At the GFN1-xTB (tight binding) level, Mo4SSe7 [Pm] (remark: doubtful: it relaxed to a cell whose proportions differ from the given one's by over 8%) shows a computed band gap of 0.9 eV. According to PET-OMat-S (machine-learned potential), Cs4TiGeCl12 [R-3m] has an elastic constant C44 of 3.93 GPa, a Poisson's ratio (Hill average) of 0.288, a longitudinal speed of sound in a polycrystal of 2.198 km/s, a transverse speed of sound in a polycrystal of 1.199 km/s and an elastic Debye temperature of 124.2 K. According to PBEsol, a sheet of PbO (+0.5% uniaxial strain along a shortest lattice vector) (remark: without LO-TO splitting) has a highest zone-center phonon of 514 cm-1. At the PBEsol level, ordered W0.5Mo0.5O2 [P2/c] shows a density of states within about 0.4 eV of the Fermi level of 0.355 states/eV per atom. According to LDA, CsRbFCl [P4mm] (+0.5% uniaxial strain along [110]) has a computed band gap of 4.5 eV. At the PBEsol level, manganese niobate [P42/mnm] (on the lattice of MgNb2O6) shows a mean distance to the nearest neighbour of 1.990 Å and a mean distance from the Mn site to its 6 nearest neighbours of 2.090 Å. At the PET-OMAD-S (machine-learned potential) level, TaW3O8 [Pmmm] (-2.25% biaxial strain in the (100) plane) shows a volume of 11 Å³/atom. At the PBEsol level, InHF2 [P4/mmm] shows a formation energy of -1.6 eV/atom. According to PBEsol, Pd3Ni5 [Pm] has a density of states within about 0.2 eV of the Fermi level of 1.964 states/eV per atom, a spin polarisation near the Fermi level of -79.30 % and a largest spin moment on one atom of 0.791 μB. At the PBEsol level, an ultrathin sheet of MgP2SnS6 (+1.6% biaxial strain in its plane) shows an ionization potential of 5.8 eV. According to PBEsol, tetragonal BTO has a lowest optical phonon at the zone centre (negative if imaginary) of -107.3 cm⁻¹, a mean electronic relative permittivity of 6.280, a long-wavelength refractive index (mean over directions) of 2.506 and a birefringence (extraordinary less ordinary index) of -0.134. As measured, it has an electronic permittivity of 5.8 (square of refractive index), a refractive index of 2.39 (single crystal, wavelength not explicitly stated) and a size of the birefringence of 0.072 (tetragonal, single crystal, at 546.1 nm). According to HSE06@PBE, InGaPAs [R3m] (-0.5% biaxial strain in the (0001) plane) has a computed smallest direct gap of 0.795 eV. At the SevenNet-0 (machine-learned potential) level, Sr2Ca2As2O [Imm2] (on the lattice of Sr2Ca2Sb2O) shows a lowest optical phonon at the zone centre (negative if imaginary) of -32.62 cm⁻¹. At the GFN1-xTB (tight binding) level, B5P3AsSb [R3m] shows an elastic Debye temperature of 728.7 K. At the r²SCAN level, MnSi2 [Fm-3m] shows a volume of 14 Å³/atom. According to PBEsol, AlGaMgO4 [R3m] (at 6 GPa) has a hole mass (harmonic mean over directions) of 1.047 m_e. According to HSEsol, Be3CuO4 [Amm2] has a largest spin moment on one atom of 0.728 μB. According to PBEsol, Ru4CoNiAl6 [Cmmm] (+2% biaxial strain in the (001) plane, other dimensions held) has an energy relative to the unstrained cell of 14.21 meV/atom and a mean in-plane stress, positive in tension of 8.522 GPa. At the PBEsol level, InAlO3 [R3m] (-2% biaxial strain in the (11-20) plane) (remark: without LO-TO splitting) shows a highest zone-center phonon of 678 cm-1. According to PBE+D3(BJ), InGa3Se2S2 [P3m1] (+2% biaxial strain in the (0001) plane) has a strain normal to the (0001) plane of -1.203 %. At the LDA level, In5GaP6 [Pm] (-4.5% uniaxial strain along [010], other dimensions held) shows a mean distance to the nearest neighbour of 2.426 Å, a shortest distance from P to its first shell of neighbours of 2.326 Å and a longest distance from P to its first shell of neighbours of 2.531 Å. At the PBE+D3(BJ) level, ZrSnS4 [P2/m] (at 0.5 GPa) shows a longest distance from Zr to its first shell of neighbours of 2.601 Å and a change in volume of -1.463 %. At the optB86b-vdW level, fluorite-type nickel disilicide shows a bulk modulus of 146 GPa. At the MACE-MPA-0 (machine-learned potential) level, Fe2CuAl [Pmmm] shows a volume of 12 Å³/atom.